A tellurium–vacancy defect pair (TeSi–VSi) in diamond cubic silicon (Fd-3m) (charge +1, spin 1/2, about Cs symmetry, nucleus: Si with 3 Si at 2.34 Å, with the most spin) was studied in DD-PBE0 on HSE06 geometries, where its net spin on the atom (in its Voronoi cell) equals 0.480 electrons.

Within r2SCAN on HSE06 geometries, an aluminum–vacancy defect pair (AlSi–VO) in α-quartz silicon dioxide (P3221) (charge 0, spin 1/2, about C1 symmetry, nucleus: Si with 3 O at 1.60 to 1.61 Å, with the most spin) (remark: this charge is never the stable one) is found to have a net spin on the atom (in its Voronoi cell) of 0.552 electrons.